Computed values

Zn2Mg3CdO6 (Cm, No. 8); GGA-PBEsol; energy of mixing ΔE_mix (reference states: CdZn5O6 and CdMg5O6, both in space group Cm) -5.687 meV atom⁻¹